LAK run on iron chromium selenide (Fe2Cr3Se8) (R3m) (remark: doubtful: it includes the strain energy of another functional's geometry) finished: formation energy per atom = -0.45 eV atom⁻¹
MACE-MPA-0 (machine-learned potential) run on Co-Pd-Ni-Sn compound CoPd4NiSn2 (Amm2) finished: minimum optical phonon frequency ω_min at the Γ point (imaginary modes negative) = 41.98 cm-1
r2SCAN run on hexagonal iron germanide, +1.5% uniaxial strain along [0001] finished: cell length a = 4.977 angstrom, unit-cell edge length c = 4.173 angstrom, ρ_calc = 7.149 g/cc, nearest-neighbor distance averaged over all atoms = 2.504 angstrom, minimum distance from Fe to its nearest neighbors = 2.489 angstrom, maximum first-shell bond length around iron = 2.533 angstrom; vs lab value: unstrained FeGe (hexagonal, P6/mmm): a = 5.003 Å (X-ray diffraction)
LDA run on Ti-Co-Ag compound Ti5Co4Ag (P4/mmm) (remark: doubtful) finished: net magnetization = 0.12 Bohr magnetons per atom
r2SCAN run on barium copper phosphide (BaCu4P2) (R-3m) finished: formation energy per atom = -0.45 eV atom⁻¹
PBEsol run on rubidium gallium hafnium oxide (RbGaHf2O6) (P4/mmm), at 10 GPa finished: calculated smallest valence-to-conduction band gap at the same k-point = 1.712 eV
r2SCAN run on HgZn5Se4Te2 (P31m) finished: formation energy per atom = -0.64 eV atom⁻¹
HSE06 run on HfTi2GeO8 (Cmmm) finished: calculated smallest valence-to-conduction band gap at the same k-point = 3.454 eV
PBEsol run on CaGeSe2 (Fd-3m) finished: calculated smallest valence-to-conduction band gap at the same k-point = 1.738 eV
r2SCAN run on TiNb6In (Amm2), at 4.5 GPa finished: maximum first-shell bond length around titanium = 3.420 angstrom, volumetric strain = -2.718 %
MACE-MPA-0 (machine-learned potential) run on barium lithium antimonide (BaLi4Sb2) (R-3m) finished: minimum optical phonon frequency ω_min at the Γ point (imaginary modes negative) = 59.75 cm-1
HSE06 run on Mg2CdZnO4 (P3m1) finished: me* = 0.35 mₑ
LDA run on A15 V3Ir (Pm-3n), +1.5% shear strain between [110] and [001] (remark: doubtful) finished: average DOS within approximately ±0.2 eV of the Fermi level = 0.715 states/eV per atom
PBEsol run on strontium magnesium selenide (Sr2MgSe3) (P-3m1) (remark: without LO-TO splitting) finished: highest Γ-point phonon frequency = 257 cm-1
PBEsol run on CuGeF4 (C2/c), at 3 GPa finished: maximum site-projected spin moment = 0.641 Bohr magnetons
r2SCAN run on Sr-Ir-Ru compound SrIrRu (Imma) finished: cell volume per atom = 19.0 A^3/atom